First-principles data

[rev-vdW-DF2//r2SCAN+rVV10] OH-terminated α-cristobalite SiO2(101) with 4.9 OH nm⁻² as single silanols, reaction O-Ge(OMe)3* + H2O → O-Ge(OH)(OMe)2* + MeOH (co-reactant's ligand exchange; following O-H* + Ge(OMe)4 → O-Ge(OMe)3* + MeOH; the grafted Ge is bonded to one O of the surface), 1.63 nm² supercell (remark: r2SCAN+rVV10 missed its lab check on barriers; a higher saddle may lie on the way): E(TS) − E(adsorbed reactants) = 0.79 eV, E(TS) − E(separated reactants) = 0.07 eV, Ea,rev (from adsorbed products) = 0.66 eV, overall energy barrier including desorption (largest rise from any state to a subsequent one) = 0.88 eV